First-principles data

Crystal & Symmetry & Case & Functional & Remark & Result \\
\hline
triclinic C₂INO & P1̄, triclinic & - & DFT-LDA & - & me* 3.17 mₑ \\
Rh2CuAl & P4/mmm & - & WC & - & formation energy from the elements -0.5 eV atom⁻¹ \\
trigonal InGeSbTe₃ & P3m1, trigonal & - & SevenNet-0 (machine-learned potential) & without LO-TO splitting & top zone-centre optical mode 165 cm^-1 \\
rhombohedral Ge₃Si₄C₇ & R3m, rhombohedral & - & MACE-MPA-0 (machine-learned potential) & - & average volume per atom 11 Å³ per atom \\
orthorhombic Mg₂HgZnTe₄ & Pmm2, orthorhombic & in the Cd₂HgZnTe₄ lattice & r²SCAN+rVV10 & - & theoretical electronic band gap 1.4 eV \\
tetragonal Na₂CuNbS₄ & I4̄2m, tetragonal & - & mBJ & doubtful & me* 1.12 mₑ \\
trigonal K₂AgIrCl₆ & P3̄m1, trigonal & +1% [11̄00] uniaxial strain & DFT-LDA & without LO-TO splitting & top zone-centre optical mode 335 cm^-1 \\
CaMnF6 & R-3 & +1.5% biaxial strain in the (0001) plane & r²SCAN+rVV10 & doubtful: it relaxed to a cell whose proportions differ from the given one's by over 8% & largest local magnetic moment (spin contribution) 2.568 μ_B; E(ε) − E(0) 0.590 meV atom⁻¹; average in-plane stress (tensile positive) 0.537 GPa \\
orthorhombic Hf₃PbO₈ & Immm, orthorhombic & - & r²SCAN & - & average volume per atom 13 Å³ per atom \\
monoclinic Tl₂SnPbTe₃ & Cm, monoclinic & - & HSE & - & theoretical lowest direct band-gap energy E_dir 1.101 eV; directionally averaged hole effective mass (harmonic mean) 0.172 mₑ \\
monoclinic LiTaNb₂O₈ & Cm, monoclinic & - & r²SCAN+D3(BJ)-ATM & doubtful & me* 1.47 mₑ \\
monoclinic In₂SnGeS₄ & P2/m, monoclinic & - & r²SCAN & without LO-TO splitting & top zone-centre optical mode 212 cm^-1 \\
monoclinic Sr₄As₂ClBr & P2/m, monoclinic & - & SevenNet-l3i5 (machine-learned potential) & - & average volume per atom 33 Å³ per atom \\
Heusler TiCu₂Al & - & - & GGA-PBEsol & - & electron-phonon coupling constant λ 0.282; conduction-electron mean free path at 300 K 7.052 nm \\
cubic CaLaRh₂ & Fm3̄m, cubic & - & r²SCAN & - & a 6.974 angstrom; volumetric mass density 7.536 g cm⁻³; average nearest-neighbour interatomic distance 3.020 angstrom \\
hexagonal LaPtTe & P6̄m2, hexagonal & - & HSE12 & - & theoretical electronic band gap 0.0 eV \\
tetragonal SrZrNi₂ & P4/mmm, tetragonal & - & GGA-PBEsol & - & DOS within ~0.2 eV of EF 0.659 states/eV per atom; mean Fermi velocity ⟨vF⟩ 3.644 10⁵ m/s; shear modulus (VRH average) 36.01 GPa; aggregate Young's modulus Y (VRH) 93.16 GPa; C11 143.3 GPa; C12 50.47 GPa \\
tetragonal BeCdGe₂P₄ & I4̄, tetragonal & - & GGA-PBEsol & - & ΘD (elastic) 417.8 K \\
Y4Zr & I4/m & - & GGA-PBEsol & - & average volume per atom 29 Å³ per atom \\
triclinic Al₂Sn₂Si₂O₁₁ & P1̄, triclinic & - & r²SCAN+D3(BJ) & - & formation energy from the elements -2.5 eV atom⁻¹ \\
CsHg4P2As & P4/mmm & - & GGA-PBEsol & - & incompressibility 27 GPa \\
orthorhombic ordered ZnS₀.₄Se₀.₆ & Imm2, orthorhombic & +1.2% [010] uniaxial strain & r²SCAN & without LO-TO splitting & top zone-centre optical mode 323 cm^-1 \\
tetragonal TaAlN & P4/nmm, tetragonal & - & HISS+SOC & - & average volume per atom 13 Å³ per atom \\
rhombohedral CaCu₄As₂ & R3̄m, rhombohedral & +6.75% shear, axes [0001] and [11̄00] & r²SCAN & - & average nearest-neighbour interatomic distance 2.488 angstrom; shortest center-to-vertex distance in the Cu coordination polyhedron 2.398 angstrom; longest center-to-vertex distance in the Cu coordination polyhedron 3.186 angstrom \\
Sc4SiSeS2 & P2/m & - & r²SCAN & - & formation energy from the elements -1.8 eV atom⁻¹ \\
monoclinic SnZrSi₂O₇ & C2, monoclinic & - & LC-ωPBE & - & theoretical lowest direct band-gap energy E_dir 9.091 eV \\
monoclinic BaTiAs₂O₈ & C2/m, monoclinic & - & MACE-MPA-0 (machine-learned potential) & - & formation energy from the elements -2.2 eV atom⁻¹ \\
trigonal Ge₃SeS₅ & P3m1, trigonal & - & rVV10 & - & shear modulus (VRH average) 19.74 GPa; aggregate Young's modulus Y (VRH) 50.86 GPa; C11 122.1 GPa; C12 46.29 GPa; C13 16.44 GPa; C33 35.52 GPa \\
MgCd2HgS4 & I-42m & - & GGA-PBEsol & - & ΘD (elastic) 216.1 K \\
tetragonal CrRh₄ & I4/m, tetragonal & -1% [100] uniaxial strain & GGA-PBEsol & - & DOS within ~0.2 eV of EF 1.130 states/eV per atom; spin polarisation in the vicinity of the Fermi level 9.90 %; largest local magnetic moment (spin contribution) 1.508 μ_B; E(ε) − E(0) 1.416 meV atom⁻¹; σ (uniaxial, tension positive) -3.447 GPa \\
tetragonal Ti₅Pt₃ & P4̄m2, tetragonal & - & PET-MAD-S 1.6 (machine-learned potential) & - & average volume per atom 16 Å³ per atom \\
rhombohedral CsK₃H₄S₄ & R3m, rhombohedral & - & GGA-PBEsol & - & me* 0.38 mₑ \\